Computed values

PBE predicts that the (001) facet of iron antimonide FeSb₂ (Pnnm, orthorhombic) (6.6 Å film) has an electronic DOS in a window of about ±0.2 eV centered on the Fermi energy of 0.812 states/eV per atom, a near-E_F spin polarization of -31.04 % and a largest on-site spin moment of 2.200 μ_B.

PBEsol predicts that the (101̄0) facet of C14 HfAl₂ (4.5 Å film) has an electronic DOS in a window of about ±0.2 eV centered on the Fermi energy of 0.800 states/eV per atom.

LDA predicts that the (001) facet of δ′-Ti₂N (11.0 Å film) has an electronic DOS in a window of about ±0.2 eV centered on the Fermi energy of 0.606 states/eV per atom.

r²SCAN predicts that the (010) facet of Pt₂NiCd intermetallic (C2/m, monoclinic) (4.1 Å film) has an electronic DOS in a window of about ±0.2 eV centered on the Fermi energy of 1.666 states/eV per atom.

PBEsol gives the (110) surface of L10 NiPt (P4/mmm) (3.8 Å film) an electronic DOS in a window of about ±0.2 eV centered on the Fermi energy of 1.586 states/eV per atom, a near-E_F spin polarization of -48.36 % and a largest on-site spin moment of 0.796 μ_B.

WC gives the (010) facet of WMo₃ intermetallic (Cmmm, orthorhombic) (11.1 Å film) (remark: doubtful) an electronic DOS in a window of about ±0.2 eV centered on the Fermi energy of 0.711 states/eV per atom.

r²SCAN gives the (10-10) surface of Au5CuSn6 (P-3m1) (7.5 Å film) an electronic DOS in a window of about ±0.2 eV centered on the Fermi energy of 0.537 states/eV per atom.

PBE predicts that the (001) facet of nickel boride NiB (Cmcm, orthorhombic) (5.9 Å film) has an electronic DOS in a window of about ±0.2 eV centered on the Fermi energy of 0.331 states/eV per atom.

PBE predicts that the (010) surface of CoNiGe2 (Pmc21) (5.9 Å film) has an electronic DOS in a window of about ±0.2 eV centered on the Fermi energy of 0.479 states/eV per atom.

PBEsol gives the (110) facet of fcc Ti (17.2 Å film) an electronic DOS in a window of about ±0.2 eV centered on the Fermi energy of 1.632 states/eV per atom.

PBE predicts that the (100) surface of TaNbN (P4/nmm) (4.7 Å film) has an electronic DOS in a window of about ±0.2 eV centered on the Fermi energy of 0.778 states/eV per atom.

PBE+D3(BJ) predicts that the (110) facet of NaTl intermetallic (Pm3̄m, cubic) (13.6 Å film) has an electronic DOS in a window of about ±0.2 eV centered on the Fermi energy of 0.587 states/eV per atom.